First-principles data

When Mg$_2$PbRh [F$\bar{4}$3m] is calculated with DFT (r2SCAN), the atomic volume is 18.6 Å3/atom.
When AgHgNaO$_2$ [Cmcm] is calculated with r²SCAN+rVV10, the atomic volume is 15.1 Å3/atom.
We ran r²SCAN+U on ClF$_5$Mo$_2$ [I4$_1$md] and found that its atomic volume is 22.4 Å3/atom.
When Ag$_2$Cl$_6$Pt [P$\bar{3}$1m] is calculated with DFT (LDA), the atomic volume is 20.5 Å3/atom.